We ran PBEsol on HgCd₃S₂Se₂ (space group P3m1, #156) (+3% biaxial strain in the (0001) plane) and found that its strain energy per atom is 12.33 meV atom⁻¹ and its average in-plane stress (σ_xx + σ_yy)/2 (tensile > 0) is 2.531 GPa. When Pb₂ZrTiO₆ (space group P4mm, #99) (+0.8% biaxial strain in the (001) plane) is calculated with AM05, the strain energy per atom is 0.824 meV atom⁻¹ and the average in-plane stress (σ_xx + σ_yy)/2 (tensile > 0) is 1.298 GPa. We ran RPBE on GaAs (+1.5% biaxial strain in the (001) plane) and found that its strain energy per atom is 3.231 meV atom⁻¹ and its average in-plane stress (σ_xx + σ_yy)/2 (tensile > 0) is 1.394 GPa. We ran SevenNet-0 (machine-learned potential) on SnGeSi₂O₈ (space group C2, #5) (-1.6% uniaxial strain along [100]) and found that its strain energy per atom is 0.418 meV atom⁻¹ and its uniaxial tensile stress (negative in compression) is -0.484 GPa. When GaInPSb (space group R3m) (+1.6% uniaxial strain along [0001], other dimensions held) is calculated with PBEsol, the strain energy per atom is 2.328 meV atom⁻¹ and the uniaxial tensile stress (negative in compression) is 1.790 GPa. When Au₃Ag₅ (space group Pm, #6) (+2% uniaxial strain along [100]) is calculated with EAM (force field), the strain energy per atom is 1.406 meV atom⁻¹ and the uniaxial tensile stress (negative in compression) is 1.304 GPa. We ran r2SCAN on SnZrO₃ (space group R3m, #160) (+0.5% biaxial strain in the (0001) plane) and found that its strain energy per atom is 0.652 meV atom⁻¹ and its average in-plane stress (σ_xx + σ_yy)/2 (tensile > 0) is 1.406 GPa. When SnSiGe₂ (space group P4̄m2, #115) (+2% biaxial strain in the (001) plane, other dimensions held) is calculated with GFN1-xTB (tight binding), the strain energy per atom is 9.514 meV atom⁻¹ and the average in-plane stress (σ_xx + σ_yy)/2 (tensile > 0) is 2.874 GPa. When orthorhombic LaTaO₄ (+2.4% shear strain between [100] and [010]) is calculated with PET-MAD-S 1.6+D3(BJ) (machine-learned potential), the strain energy per atom is 1.391 meV atom⁻¹ and the tangential stress is 1.351 GPa. When AuAgHg₂ (space group Pmm2, #25) (-1.5% biaxial strain in the (001) plane) is calculated with vdW-DF-cx (remark: doubtful: it includes the strain energy of another functional's geometry), the strain energy per atom is 4.529 meV atom⁻¹. When HgZn₃S₄ (space group Pm, #6) (+3% biaxial strain in the (010) plane, other dimensions held) is calculated with PBEsol, the strain energy per atom is 18.54 meV atom⁻¹ and the average in-plane stress (σ_xx + σ_yy)/2 (tensile > 0) is 4.510 GPa. When MgGeN₂ (space group R3m, #160) (-0.75% biaxial strain in the (0001) plane) is calculated with r2SCAN, the strain energy per atom is 1.738 meV atom⁻¹ and the average in-plane stress (σ_xx + σ_yy)/2 (tensile > 0) is -2.829 GPa. We ran revPBE+D3(BJ) on LiF2H (space group R-3m) (-2% biaxial strain in the (0001) plane) and found that its strain energy per atom is 1.797 meV atom⁻¹ and its average in-plane stress (σ_xx + σ_yy)/2 (tensile > 0) is -1.701 GPa. We ran PET-OMat-S (machine-learned potential) on Zr₃Nb₃SnSb (space group R3, #146) (+1.12% shear strain between [1-100] and [0001]) and found that its strain energy per atom is 0.312 meV atom⁻¹ and its tangential stress is 0.447 GPa. When Ag₄AlVO₆ (space group F222, #22) (+3% uniaxial strain along [010], other dimensions held) is calculated with PBE, the strain energy per atom is 2.613 meV atom⁻¹ and the uniaxial tensile stress (negative in compression) is 2.519 GPa. When Sc₂GaAlO₆ (space group P6̄m2, #187) (+1.5% biaxial strain in the (10-10) plane, other dimensions held) is calculated with PBEsol, the strain energy per atom is 6.024 meV atom⁻¹ and the average in-plane stress (σ_xx + σ_yy)/2 (tensile > 0) is 6.293 GPa. We ran MACE-MPA-0 (machine-learned potential) on NbMnP (space group Pnma, #62) (-2% uniaxial strain along [010]) and found that its strain energy per atom is 1.767 meV atom⁻¹ and its uniaxial tensile stress (negative in compression) is -2.230 GPa. When Mo₂Se₃Te (space group P3m1, #156) (-1% uniaxial strain along [11-20]) is calculated with LDA, the strain energy per atom is 1.136 meV atom⁻¹ and the uniaxial tensile stress (negative in compression) is -1.760 GPa. We ran r2SCAN on Sr₂MgWO₆ (space group I4/m, #87) (-3% biaxial strain in the (001) plane, other dimensions held) and found that its strain energy per atom is 24.86 meV atom⁻¹ and its average in-plane stress (σ_xx + σ_yy)/2 (tensile > 0) is -11.59 GPa. When HgS (space group P63mc) (+2.25% biaxial strain in the (0001) plane, other dimensions held) is calculated with Stillinger-Weber (force field), the strain energy per atom is 11.99 meV atom⁻¹ and the average in-plane stress (σ_xx + σ_yy)/2 (tensile > 0) is 3.267 GPa. We ran PET-OMat-S (machine-learned potential) on C14 ZrMn₂ (space group P6₃/mmc, #194) (+0.75% uniaxial strain along [11-20]) and found that its strain energy per atom is 0.156 meV atom⁻¹ and its uniaxial tensile stress (negative in compression) is 0.463 GPa. We ran PET-OMAD-S (machine-learned potential) on GeSi₅N₈ (space group Pm, #6) (-0.75% biaxial strain in the (001) plane) and found that its strain energy per atom is 1.602 meV atom⁻¹ and its average in-plane stress (σ_xx + σ_yy)/2 (tensile > 0) is -3.199 GPa. We ran optB88-vdW on NbNi₉Al₂ (space group P4/mmm, #123) (-1.5% uniaxial strain along [100]) and found that its strain energy per atom is 1.357 meV atom⁻¹ and its uniaxial tensile stress (negative in compression) is -2.622 GPa. We ran PET-OMat-S (machine-learned potential) on Y4AgHg2In (space group R-3m) (+1.12% shear strain between [0001] and [11-20]) and found that its strain energy per atom is 0.195 meV atom⁻¹ and its tangential stress is 0.219 GPa.